When a (010)-oriented film of NbPd2 (about 10 Å thick, with Ni for the outermost Pd) is calculated with HSE06, the work function is 4.15 eV. We ran LDA on the (110) surface of Zr4NS (I41md) (8.4 Å film) and found that its work function is 3.35 eV. When a (11-20)-oriented Hf2Ni3CuAl2 surface (P3m1, no. 156) (8.2 Å film) is calculated with LDA, the work function is 4.24 eV. When the (100) surface of Fe3Ni7 (C2/m) (12.4 Å film) is calculated with PBEsol, the work function is 4.27 eV. We ran HSE06 on a (1 0 1)-oriented Mg3PtPd2 surface (P4/mmm, no. 123) (11.5 Å film) and found that its work function is 3.59 eV. When a (1 0 0)-oriented CaRu4Ge6 surface (I-42m, no. 121) (9.7 Å film) is calculated with HSE06, the work function is 4.19 eV. When a (1 0 0)-oriented Ta4Nb4Mo surface (I4/mmm, no. 139) (9.8 Å film) is calculated with HSE12, the work function is 3.53 eV. When a (10-10)-oriented Y4AuCu2Zn surface (R-3m, no. 166) (5.7 Å film) is calculated with HSE06, the work function is 3.23 eV. When a (10-11)-oriented Ta3Nb4Co6 surface (R-3m, no. 166) (4.2 Å film) is calculated with PBEsol, the work function is 4.12 eV. We ran PBEsol on a (11-20)-oriented LaAu2In surface (P63/mmc, no. 194) (12.0 Å film) and found that its work function is 3.76 eV. When the (100) surface of AuIn8 (I4/mmm) (14.7 Å film) is calculated with PBEsol, the work function is 3.99 eV. We ran r2SCAN+SOC on a (1 1 0)-oriented Y4RuPt3 surface (P4/mmm, no. 123) (9.7 Å film) and found that its work function is 3.42 eV. When Pt_Pd in a sheet of PdF4 (1 in 4) is calculated with PBEsol, the work function is 8.97 eV. We ran rMS-RPBEl on Bi_Se in a sheet of Th2S2SeH2 (1 in 4) and found that its work function is 6.45 eV. When a (10-10)-oriented film of LaPtPdIn (about 8 Å thick) is calculated with rev-vdW-DF2, the work function is 3.64 eV. We ran PBEsol on a sheet of PtNb2S4Se2 (C2/m) (1 layer) and found that its work function is 5.34 eV.